1. LaPtSi2 (space group Cmcm): DFT (r2SCAN) Pt d DOS at E$_{F}$ 0.169 per eV per Pt atom